La₄PdSe₂S (P2/m, monoclinic)
functional: r2SCAN+rVV10
ε_2 at 3 eV excluding the intraband (Drude) term: 5.3
ε_2 at 5 eV excluding the intraband (Drude) term: 7.3

Sc3NiIr2 (P4/mmm)
functional: r²SCAN
ε_2 at 0.5 eV excluding the intraband (Drude) term: 63
ε_2 at 0.75 eV excluding the intraband (Drude) term: 51
ε_2 at 1 eV excluding the intraband (Drude) term: 50
ε_2 at 1.25 eV excluding the intraband (Drude) term: 28
ε_2 at 1.5 eV excluding the intraband (Drude) term: 19
ε_2 at 2 eV excluding the intraband (Drude) term: 10

TeSe (Cmcm, orthorhombic)
functional: r2SCAN+rVV10
ε_2 at 0.5 eV excluding the intraband (Drude) term: 160
ε_2 at 0.75 eV excluding the intraband (Drude) term: 124
ε_2 at 1 eV excluding the intraband (Drude) term: 55
ε_2 at 1.25 eV excluding the intraband (Drude) term: 27
ε_2 at 1.5 eV excluding the intraband (Drude) term: 15
ε_2 at 2 eV excluding the intraband (Drude) term: 6.5

scandium molybdenum carbide (Sc₂MoC₃) (Pbam, orthorhombic)
functional: r²SCAN
ε_2 at 0.5 eV excluding the intraband (Drude) term: 39
ε_2 at 0.75 eV excluding the intraband (Drude) term: 33
ε_2 at 1 eV excluding the intraband (Drude) term: 30
ε_2 at 1.25 eV excluding the intraband (Drude) term: 22
ε_2 at 1.5 eV excluding the intraband (Drude) term: 21
ε_2 at 2 eV excluding the intraband (Drude) term: 13

hafnium nitride (Hf₄N₃) (I4/mmm, tetragonal)
functional: r²SCAN
ε_2 at 3 eV excluding the intraband (Drude) term: 14
ε_2 at 5 eV excluding the intraband (Drude) term: 4.9

V-Ru-Ir compound V₂Ru₃Ir₃ (Pm, monoclinic)
functional: r²SCAN
ε_2 at 0.5 eV excluding the intraband (Drude) term: 124
ε_2 at 0.75 eV excluding the intraband (Drude) term: 59
ε_2 at 1 eV excluding the intraband (Drude) term: 39
ε_2 at 1.25 eV excluding the intraband (Drude) term: 47
ε_2 at 1.5 eV excluding the intraband (Drude) term: 48
ε_2 at 2 eV excluding the intraband (Drude) term: 46

Mn4ZnC2P (P-6m2)
functional: r²SCAN
ε_2 at 0.5 eV excluding the intraband (Drude) term: 16
ε_2 at 0.75 eV excluding the intraband (Drude) term: 22
ε_2 at 1 eV excluding the intraband (Drude) term: 27
ε_2 at 1.25 eV excluding the intraband (Drude) term: 32
ε_2 at 1.5 eV excluding the intraband (Drude) term: 32
ε_2 at 2 eV excluding the intraband (Drude) term: 26

manganese rhodium antimonide (Mn₃Rh₄Sb) (I4/mmm, tetragonal)
functional: r²SCAN
ε_2 at 3 eV excluding the intraband (Drude) term: 11
ε_2 at 5 eV excluding the intraband (Drude) term: 10

Y2PdSn3 (Cm)
functional: r²SCAN
ε_2 at 0.5 eV excluding the intraband (Drude) term: 86
ε_2 at 0.75 eV excluding the intraband (Drude) term: 53
ε_2 at 1 eV excluding the intraband (Drude) term: 37
ε_2 at 1.25 eV excluding the intraband (Drude) term: 30
ε_2 at 1.5 eV excluding the intraband (Drude) term: 23
ε_2 at 2 eV excluding the intraband (Drude) term: 23

infinite-layer NdNiO₂
functional: r2SCAN+U
ε_2 at 0.5 eV excluding the intraband (Drude) term: 8.3
ε_2 at 0.75 eV excluding the intraband (Drude) term: 5.8
ε_2 at 1 eV excluding the intraband (Drude) term: 4.4
ε_2 at 1.25 eV excluding the intraband (Drude) term: 3.3
ε_2 at 1.5 eV excluding the intraband (Drude) term: 2.4
ε_2 at 2 eV excluding the intraband (Drude) term: 1.8

In-Ga-Bi compound In₉Ga₂Bi (P4/mmm, tetragonal)
functional: r²SCAN
ε_2 at 0.5 eV excluding the intraband (Drude) term: 207
ε_2 at 0.75 eV excluding the intraband (Drude) term: 96
ε_2 at 1 eV excluding the intraband (Drude) term: 49
ε_2 at 1.25 eV excluding the intraband (Drude) term: 35
ε_2 at 1.5 eV excluding the intraband (Drude) term: 29
ε_2 at 2 eV excluding the intraband (Drude) term: 20

AgSbTeSe (Cm, monoclinic)
functional: r2SCAN+rVV10
ε_2 at 0.5 eV excluding the intraband (Drude) term: 48
ε_2 at 0.75 eV excluding the intraband (Drude) term: 52
ε_2 at 1 eV excluding the intraband (Drude) term: 44
ε_2 at 1.25 eV excluding the intraband (Drude) term: 29
ε_2 at 1.5 eV excluding the intraband (Drude) term: 30
ε_2 at 2 eV excluding the intraband (Drude) term: 14

Mg-In-Ga compound Mg₃In₄Ga (I4/mmm, tetragonal)
functional: r²SCAN
ε_2 at 3 eV excluding the intraband (Drude) term: 5.5
ε_2 at 5 eV excluding the intraband (Drude) term: 1.2

Zr-Ni-In compound ZrNiIn₅ (P4/mmm, tetragonal)
functional: r²SCAN
ε_2 at 3 eV excluding the intraband (Drude) term: 17
ε_2 at 5 eV excluding the intraband (Drude) term: 9.6

Zr2PdSb (P21/m)
functional: r²SCAN
ε_2 at 0.5 eV excluding the intraband (Drude) term: 71
ε_2 at 0.75 eV excluding the intraband (Drude) term: 47
ε_2 at 1 eV excluding the intraband (Drude) term: 25
ε_2 at 1.25 eV excluding the intraband (Drude) term: 18
ε_2 at 1.5 eV excluding the intraband (Drude) term: 16
ε_2 at 2 eV excluding the intraband (Drude) term: 14

scandium gold zinc carbide (Sc₄AuZnC₂) (P6̄m2, hexagonal)
functional: r²SCAN
ε_2 at 0.5 eV excluding the intraband (Drude) term: 35
ε_2 at 0.75 eV excluding the intraband (Drude) term: 41
ε_2 at 1 eV excluding the intraband (Drude) term: 21
ε_2 at 1.25 eV excluding the intraband (Drude) term: 14
ε_2 at 1.5 eV excluding the intraband (Drude) term: 9.8
ε_2 at 2 eV excluding the intraband (Drude) term: 18

Y3ScPd4 (Pmmm)
functional: r²SCAN
ε_2 at 0.5 eV excluding the intraband (Drude) term: 27
ε_2 at 0.75 eV excluding the intraband (Drude) term: 8.4
ε_2 at 1 eV excluding the intraband (Drude) term: 7.1
ε_2 at 1.25 eV excluding the intraband (Drude) term: 14
ε_2 at 1.5 eV excluding the intraband (Drude) term: 14
ε_2 at 2 eV excluding the intraband (Drude) term: 7.1

Sc2Rh5Sb (Pbam)
functional: r²SCAN
ε_2 at 0.5 eV excluding the intraband (Drude) term: 66
ε_2 at 0.75 eV excluding the intraband (Drude) term: 37
ε_2 at 1 eV excluding the intraband (Drude) term: 29
ε_2 at 1.25 eV excluding the intraband (Drude) term: 19
ε_2 at 1.5 eV excluding the intraband (Drude) term: 26
ε_2 at 2 eV excluding the intraband (Drude) term: 29

Sc-Pt-Sn compound ScPtSn (P6̄2m, hexagonal)
functional: r²SCAN
ε_2 at 0.5 eV excluding the intraband (Drude) term: 0.83
ε_2 at 0.75 eV excluding the intraband (Drude) term: 5.9
ε_2 at 1 eV excluding the intraband (Drude) term: 20
ε_2 at 1.25 eV excluding the intraband (Drude) term: 25
ε_2 at 1.5 eV excluding the intraband (Drude) term: 27
ε_2 at 2 eV excluding the intraband (Drude) term: 20

Cu₄MnCl₆F (F4̄3m, cubic)
functional: r2SCAN+U
ε_2 at 0.5 eV excluding the intraband (Drude) term: 4.7
ε_2 at 0.75 eV excluding the intraband (Drude) term: 1.1
ε_2 at 1 eV excluding the intraband (Drude) term: 0.39
ε_2 at 1.25 eV excluding the intraband (Drude) term: 0.96
ε_2 at 1.5 eV excluding the intraband (Drude) term: 0.04
ε_2 at 2 eV excluding the intraband (Drude) term: 0.10

calcium aluminum germanide (Ca₃Al₂Ge₃) (Cmcm, orthorhombic)
functional: r²SCAN
ε_2 at 3 eV excluding the intraband (Drude) term: 21
ε_2 at 5 eV excluding the intraband (Drude) term: 6.9

Zr-Fe-Rh compound Zr₃FeRh₂ (P4/mmm, tetragonal)
functional: r²SCAN
ε_2 at 3 eV excluding the intraband (Drude) term: 14
ε_2 at 5 eV excluding the intraband (Drude) term: 13

Mg-Ga compound Mg₇Ga₄ (P6̄m2, hexagonal)
functional: r²SCAN
ε_2 at 0.5 eV excluding the intraband (Drude) term: 58
ε_2 at 0.75 eV excluding the intraband (Drude) term: 41
ε_2 at 1 eV excluding the intraband (Drude) term: 26
ε_2 at 1.25 eV excluding the intraband (Drude) term: 24
ε_2 at 1.5 eV excluding the intraband (Drude) term: 26
ε_2 at 2 eV excluding the intraband (Drude) term: 49

Ti-Nb-Au-Ga compound TiNbAuGa (Pmmm, orthorhombic)
functional: r²SCAN
ε_2 at 3 eV excluding the intraband (Drude) term: 13
ε_2 at 5 eV excluding the intraband (Drude) term: 11

nickel arsenide (Ni₃As) (Cmcm, orthorhombic)
functional: r²SCAN
ε_2 at 3 eV excluding the intraband (Drude) term: 11
ε_2 at 5 eV excluding the intraband (Drude) term: 5.6

Y-Co-In compound Y₆CoIn₂ (Fm3̄m, cubic)
functional: r²SCAN
ε_2 at 3 eV excluding the intraband (Drude) term: 14
ε_2 at 5 eV excluding the intraband (Drude) term: 8.0

Sr-Ag-Zn-Ga compound Sr₂AgZn₄Ga₃ (P4̄m2, tetragonal)
functional: r²SCAN
ε_2 at 3 eV excluding the intraband (Drude) term: 9.8
ε_2 at 5 eV excluding the intraband (Drude) term: 4.7

Fe-Ni-Ru-Al compound FeNiRuAl (F4̄3m, cubic)
functional: r²SCAN
ε_2 at 0.5 eV excluding the intraband (Drude) term: 28
ε_2 at 0.75 eV excluding the intraband (Drude) term: 21
ε_2 at 1 eV excluding the intraband (Drude) term: 12
ε_2 at 1.25 eV excluding the intraband (Drude) term: 14
ε_2 at 1.5 eV excluding the intraband (Drude) term: 22
ε_2 at 2 eV excluding the intraband (Drude) term: 27

Sc₂Rh₅B₂As (P4/mbm, tetragonal)
functional: r²SCAN
ε_2 at 3 eV excluding the intraband (Drude) term: 16
ε_2 at 5 eV excluding the intraband (Drude) term: 13

Mg-Au-Al compound Mg₄Au₅Al (P4/mmm, tetragonal)
functional: r²SCAN
ε_2 at 3 eV excluding the intraband (Drude) term: 3.0
ε_2 at 5 eV excluding the intraband (Drude) term: 2.6

calcium zirconium iridium germanide (Ca₂ZrIr₄Ge₃) (P4̄m2, tetragonal)
functional: r²SCAN
ε_2 at 0.5 eV excluding the intraband (Drude) term: 38
ε_2 at 0.75 eV excluding the intraband (Drude) term: 26
ε_2 at 1 eV excluding the intraband (Drude) term: 18
ε_2 at 1.25 eV excluding the intraband (Drude) term: 19
ε_2 at 1.5 eV excluding the intraband (Drude) term: 21
ε_2 at 2 eV excluding the intraband (Drude) term: 16

barium yttrium gold silicide (BaYAuSi₃) (Fmmm, orthorhombic)
functional: r²SCAN
ε_2 at 0.5 eV excluding the intraband (Drude) term: 23
ε_2 at 0.75 eV excluding the intraband (Drude) term: 16
ε_2 at 1 eV excluding the intraband (Drude) term: 15
ε_2 at 1.25 eV excluding the intraband (Drude) term: 16
ε_2 at 1.5 eV excluding the intraband (Drude) term: 14
ε_2 at 2 eV excluding the intraband (Drude) term: 19